Computed values

Compound	Symmetry	Case	Theory	Mean outward shift of the defect site's first shell of neighbours [Å]	Largest shift of a host atom [Å]
Ir2PdZn4	I4/mmm	neutral Ir vacancy, 28-atom cell	r2SCAN meta-GGA	-0.036	0.070
Ru7IrSi8	Fmmm, no. 69	neutral antisite iridium on the silicon sublattice (next to 8 Ru), 32-atom cell	r2SCAN meta-GGA	0.074	0.077